Computed values

compound; symmetry; system; functional; remark; result
GaAl7N8; Fmm2, No. 42; neutral N vacancy (site 2 of 5), 64-atom cell; PBEsol+D3(BJ); -; "net magnetic moment of the simulation cell (spin only) 0.999 μB; largest on-site spin moment 0.135 μB"
Li4Ca3Si2N6; C2/m, No. 12; C at the N position (4-fold site), 1 in 12; DFT-PBEsol; -; "net magnetic moment of the simulation cell (spin only) 1 μB; largest on-site spin moment 0.316 μB"
Sc7NiBr12; R-3, No. 148; neutral Br vacancy (site 1 of 2), 40-atom cell; PBEsol0; -; "net magnetic moment of the simulation cell (spin only) 1 μB; largest on-site spin moment 0.661 μB"
half-Heusler TiPtGe; F-43m, No. 216; Sc at the Ge position, 1 in 8; PBEsol+SOC; doubtful: the moment doesn't fit the electron count, so bands are partly filled on this k-mesh; "net magnetic moment of the simulation cell (spin only) 0.783 μB; largest on-site spin moment 0.208 μB; maximum on-site orbital magnetic moment (absolute value) 0.054 μB"
Cu2MnZrS4; Fmm2, No. 42; neutral Cu-on-Zr antisite defect, 32-atom cell; DFT-PBEsol; doubtful; "net magnetic moment of the simulation cell (spin only) 0.180 μB; largest on-site spin moment 3.937 μB"
tetragonal rutile SnO2; -; Mn at the Sn position, 1 in 8; PBEsol+U; -; "net magnetic moment of the simulation cell (spin only) 3 μB; largest on-site spin moment 3.083 μB"
Sc3In2Ga2N7; R3m, No. 160; Si at the N position (site 3 of 7), 4.76% Si; DFT (r2SCAN); -; "net magnetic moment of the simulation cell (spin only) 0.919 μB; largest on-site spin moment 0.206 μB"
Ga2PbBr6; R3, No. 146; Sn at the Ga position (site 1 of 2), 1 in 8; DFT (LDA); -; "net magnetic moment of the simulation cell (spin only) 1 μB; largest on-site spin moment 0.186 μB"